| Compound | Symmetry | Case | Method | Result |
|---|---|---|---|---|
| trigonal TaSiC2 | No. 156 | - | PET-OMAD-S (machine-learned potential) | volume 12.2 Å³/atom |
| tetragonal MgTaNbO6 (magnesium tantalum niobium oxide) | No. 113 | (100) surface plane, film thickness 9.5 Å | r2SCAN | ionization energy 8.30 eV |